Calculated properties

compound & symmetry & case & theory & result & observed \\
\hline
In$_{2}$Sn$_{7}$ & R$\bar{3}$m & - & r²SCAN & density 7.19 g/cm³; energy above competing phases 93 meV/atom; cohesive energy 2.98 eV/atom; states at Fermi level 0.51 per eV per atom & - \\
GdMg5Pt2 & Immm & - & r²SCAN & density 6.62 g/cm³; energy above competing phases 40 meV/atom; cohesive energy 3.63 eV/atom; states at Fermi level 0.45 per eV per atom & - \\
β-boron oxide & - & - & r²SCAN & density 3.10 g/cm³; energy above competing phases 11 meV/atom; cohesive energy 6.71 eV/atom & density 3.11 g/cm³ (B2O3-II); B2O3 (phase not stated): cohesive energy 6.467 eV per atom (heats of formation) \\
Yb$_{2}$Al$_{3}$Sn$_{3}$ & Pmmm & - & r²SCAN & density 7.41 g/cm³; energy above competing phases 49 meV/atom; cohesive energy 3.43 eV/atom; states at Fermi level 0.53 per eV per atom & - \\
BaTlSn & P63/mmc & - & r²SCAN & density 7.13 g/cm³; energy above competing phases -7 meV/atom; cohesive energy 3.07 eV/atom; states at Fermi level 0.21 per eV per atom & - \\
cubic BaFeO3 & Pm-3m & - & r²SCAN+U & density 6.44 g/cm³; energy above competing phases 47 meV/atom; states at Fermi level 0.17 per eV per atom & BaFeO3 (perovskite type): density 6.303 g/cm³ (X-ray cell volume) \\
rubidium hexachlorotechnetate(IV) & Fm$\bar{3}$m & - & r²SCAN+rVV10 & density 3.33 g/cm³; energy above competing phases -161 meV/atom; cohesive energy 3.55 eV/atom & - \\
Ca$_{2}$Mn$_{2}$NiSi$_{3}$ & P4/nmm & - & r²SCAN & density 3.86 g/cm³; energy above competing phases 6 meV/atom; cohesive energy 4.20 eV/atom; states at Fermi level 0.36 per eV per atom & - \\
Pd$_{5}$PtBi$_{4}$ & Pmm2 & spin polarization neglected & r²SCAN & density 12.73 g/cm³; cohesive energy 3.75 eV/atom; states at Fermi level 0.448 per eV per atom & - \\
MoMn3N & Pm-3m & - & r²SCAN & density 7.55 g/cm³; energy above competing phases 196 meV/atom; cohesive energy 4.13 eV/atom; states at Fermi level 0.49 per eV per atom & - \\
CrVO(PO$_{4}$) & C2/c & - & r²SCAN+U & density 4.04 g/cm³ & - \\
NiMo$_{2}$O$_{7}$ & R$\bar{3}$ & - & r²SCAN+U & density 3.35 g/cm³; energy above competing phases 23 meV/atom & - \\
VTcF$_{7}$ & Cmmm & - & r²SCAN+U & density 3.86 g/cm³; energy above competing phases 30 meV/atom & - \\
Rb4Co3I12 & R-3m & - & r²SCAN+U+rVV10 & density 4.77 g/cm³; energy above competing phases 79 meV/atom; states at Fermi level 0.26 per eV per atom & - \\
YFeH3 & Cmcm & - & PBEsol & density 5.49 g/cm³; states at Fermi level 0.22 per eV per atom & - \\
CsP$_{3}$O$_{8}$ & P1 & - & r²SCAN & density 2.70 g/cm³; energy above competing phases 7 meV/atom; cohesive energy 5.05 eV/atom & - \\
Li$_{4}$MnOCl$_{4}$ & P$\bar{3}$m1 & - & r²SCAN & density 2.59 g/cm³; energy above competing phases 89 meV/atom; cohesive energy 3.70 eV/atom & - \\
NaAu$_{2}$Sn & Cmcm & - & r²SCAN & density 10.12 g/cm³; energy above competing phases 52 meV/atom; cohesive energy 3.07 eV/atom; states at Fermi level 0.36 per eV per atom & - \\
Li$_{12}$Zn$_{5}$Al$_{3}$ & R3m & - & PBE & density 2.62 g/cm³; energy above competing phases -6 meV/atom; cohesive energy 1.95 eV/atom; states at Fermi level 0.29 per eV per atom & - \\
YCr2Si2 & I4/mmm & - & r²SCAN & density 4.88 g/cm³; energy above competing phases -89 meV/atom; cohesive energy 4.65 eV/atom; states at Fermi level 0.43 per eV per atom & - \\
RbCrH$_{4}$ & R3m & - & r²SCAN & density 2.29 g/cm³; energy above competing phases 38 meV/atom; cohesive energy 2.41 eV/atom & - \\
K$_{2}$Zn$_{3}$Te$_{4}$ & P4$_{2}$/nnm & - & r²SCAN+rVV10 & density 4.77 g/cm³; cohesive energy 2.65 eV/atom & - \\
BaZn$_{2}$ & Imma & - & r²SCAN & density 5.76 g/cm³; energy above competing phases 26 meV/atom; cohesive energy 1.86 eV/atom; states at Fermi level 0.54 per eV per atom & - \\
Ba$_{5}$IrGe$_{2}$ & Fmmm & - & r²SCAN & density 5.92 g/cm³; energy above competing phases 6 meV/atom; cohesive energy 3.63 eV/atom; states at Fermi level 0.18 per eV per atom & - \\